Computed values

[r²SCAN+D3(BJ)] Li2HOCl (P4mm): lowest Γ-point phonon frequency excluding acoustic modes (imaginary reported as negative) = 175.1 cm^-1